DFT results

Compound; Theory; Remark; Result
Fm-3m VN(100) on Pbam PbZrO3(001); r²SCAN+rVV10; this method failed a lab check: work of separation; work of separation 2.35 J/m²
Cr(110) on YTaO₄(010); r²SCAN+rVV10; this method failed a lab check: a work of adhesion's change between two substrates; "work of separation 1.57 J/m²; work of adhesion (at most twice the metal's surface energy) 1.57 J/m²; contact angle 120 degrees"
MoSi₂N₄ monolayer/PdTe₂; r²SCAN+rVV10; -; "unrelaxed work of separation 0.275 J/m²; spacing 3.52 Å; work function of the contact 4.80 eV; change of vacuum level on adding the sheet -0.212 eV"
NiSi(111) [Pnma] on Sb(0001) [R3̄m]; r²SCAN+rVV10; -; "work of separation 1.52 J/m²; shortest distance across 2.42 Å; contact potential 0.228 eV"